Calculated properties

Calculations on a (10-10)-oriented surface of AgAu5 [P-62m] (4.3 Å thin film) with r²SCAN yield an average nearest-neighbor distance of 2.799 Å, a film thickness measured between the outermost atomic centers of 2.810 Å and a minimum nearest-neighbour distance of 2.787 Å.